| Compound | Case | Functional | Remark | Rigid-band optical effective mass of the undoped host along the a axis at the same electron density [m_e] | Optical (conductivity) effective mass of electrons in the b direction (undoped host, RBA, same carrier density) [m_e] | m*_opt ∥ c (undoped host, rigid bands, same n) [m_e] |
|---|---|---|---|---|---|---|
| MgZnO2, Pmc2₁ phase, with 6.25% of Zn replaced by Sb (1.3 × 10^21 cm^-3) | ordered (non-random) alloy, ordered array of neutral dopants, undoped-host r2SCAN cell, site point group Cs, SOC off | HSE06 on r2SCAN geometries | this method missed its lab check; another form is close in energy, and other methods may prefer it | 0.480 | 0.496 | 0.488 |
| MgZnO2, Pmc2₁ phase, with 12.5% of Zn replaced by In (2.6 × 10^21 cm^-3) | neutral dopants arranged periodically in an ordered alloy, fixed undoped r2SCAN cell, without spin-orbit interaction | LAK on r2SCAN geometries | the same calculation in HSE06 missed its lab check | 0.587 | 0.606 | 0.596 |
| MgZnO2 (Pmc21) with In on 6.25% of the Mg sites (1.3×10²¹ cm⁻³) | ordered alloy, periodic array of neutral dopants, at the undoped r2SCAN lattice, no spin-orbit coupling | HSE06 on r2SCAN geometries | this method missed its lab check | 0.480 | 0.496 | 0.488 |